Calculated properties

We ran HSE12 on the (110) BaTiS<sub>4</sub> surface in C2/c (12.7 Å film) and found that its calculated band gap is 2.64 eV. We ran OFR2 on Pt substituting for Ir in Ir4InSe8 in I-4m2 (1 in 8) and found that its DOS within ~0.4 eV of E<sub>F</sub> is 0.445 states/eV per atom. We ran DFT-PBEsol on Zr substituting for Cr in A15 Cr3Rh in Pm-3n (1 in 24) (remark: doubtful) and found that its DOS within ~0.4 eV of E<sub>F</sub> is 1.408 states/eV per atom, its electron spin polarization in an energy window around E<sub>F</sub> is 0.43 %, its M<sub>tot</sub> per cell is 1.742 Bohr magnetons and its highest spin moment of any atom is 0.680 Bohr magnetons. When neutral N<sub>i</sub> in Cr<sub>8</sub>Co in I4/mmm (27-atom cell) is calculated with DFT-PBEsol, the DOS within ~0.4 eV of E<sub>F</sub> is 1.025 states/eV per atom, the electron spin polarization in an energy window around E<sub>F</sub> is 0.64 %, the M<sub>tot</sub> per cell is 3.697 Bohr magnetons and the highest spin moment of any atom is 1.150 Bohr magnetons. We ran hybrid DFT (HSE06) on the (100) CaIr<sub>2</sub>SiGe surface in P4/nmm (6.2 Å film) and found that its calculated band gap is 0.00 eV. When NiAgAl<sub>3</sub> in R3m is calculated with hybrid DFT (HSE06) (remark: doubtful: it includes the strain energy of another functional's geometry), the ΔE<sub>f</sub> is -0.04 eV atom⁻¹. When the (100) La<sub>2</sub>Ir<sub>2</sub>Ni surface in Immm (6.4 Å film) is calculated with DFT (r2SCAN), the average nearest-neighbor distance is 2.602 Å, the film thickness t from the outermost nuclear positions is 4.776 Å and the shortest nearest-neighbor distance is 2.379 Å. We ran PBEsol+DMFT on the (001) Ti<sub>6</sub>CN<sub>2</sub> surface in P4<sub>2</sub>/mnm (4.6 Å film) and found that its long-time d-shell moment in the paramagnet (maximum over sites) is 0.213 Bohr magnetons, its maximum instantaneous local moment of a d shell is 1.569 Bohr magnetons and its quasiparticle mass renormalisation is 1.228.